DFT results

[r2SCAN meta-GGA] tetragonal LaRhP (space group I4_1md), -2.4% uniaxial strain along [110]: volume = 20.4 Å3/atom
[rSCAN] trigonal Mg3RhCu2 (space group P-3m1): E_form = -0.23 eV/atom
[GGA-PBEsol] rhombohedral ordered Na0.5K0.5Cl (space group R-3m): volume = 25.9 Å3/atom
[rVV10] triclinic HfZrTiTeSe5 (space group P1), on the lattice of HfZrTiTeS5: lowest optical-branch frequency at the BZ center (negative for an imaginary mode) = 66.51 cm^-1